Q: What does HISS give for O_i point defect near the interface of a-SiO2 on a-InGaZnO4 (1.2 Å into the amorphous InGaZnO4 from interface 1, bonded to 1 In + 1 O at charge +2, bonded to 2 Ga + 1 In at charge -2) (remark: one site in one model; includes a wider rearrangement of the stack; not converged with the cell's size; the same calculation in HSE06 missed its lab check)?
A: The Et − Ev (+2/+1), a-InGaZnO4 is 1.48 eV.

Q: What does hybrid DFT (HSE06) give for C on O's site near the interface of amorphous Al2O3 on amorphous InGaZnO4 (6.3 Å into the amorphous InGaZnO4 from interface 2) (remark: one site in one model; one charge is only metastable; the defect moves or rebonds away from this site; includes a wider rearrangement of the stack; an unsure charge correction; its depth differs with its charge; this method missed its lab check)?
A: The Et − Ev (+6/+4), a-InGaZnO4 is 5.14 eV.